Simulation summary

a free-standing (001) film of 6 cation layers cut from polar orthorhombic (Pca21) Hf0.5Zr0.5O2, polar axis c, Hf and Zr in alternate planes, with 1 × (3 O replaced by 2 N) on each face per 26 Å² cell, faces named by its polarization as cut by r2SCAN+rVV10 (remark: not checked against measurements; the film left that phase as it relaxed, and what it became depends on the search) → excess normal force per unit width per face along the 5.04 Å cell edge (positive in tension) -4.40 N/m, half the slab's total excess 2D stress perpendicular to the 5.04 Å lattice vector (tensile positive) 0.61 N/m, excess shear stress abs(σ12) per slab surface (axis 1 along the 5.04 Å lattice vector) 0.93 N/m